Computed values

| compound | functional | remark | shortest bond from adsorbate Zr to surface Al [Å] | shortest bond from adsorbate C to surface Al [Å] | longest Zr-C bond length within the adsorbate [Å] | longest C-C bond length within the adsorbate [Å] |
|---|---|---|---|---|---|---|
| Zr(cyclo[C(CH3)CHCCHCH])(MeCp) adsorbed on Al-terminated D023-ZrAl3(110) | rev-vdW-DF2 | an adsorbate's ring lies on the surface, and has nearly left its metal | 2.84 | 2.12 | 2.54 | 1.50 |